DFT results

r2SCAN+rVV10 predicts that ZrTa2O7 (Cm) has a net magnetic moment μ of 0.00 μB per atom.
r²SCAN predicts that MgRu (C2) has a mean atomic volume of 16.0 Å^3/atom.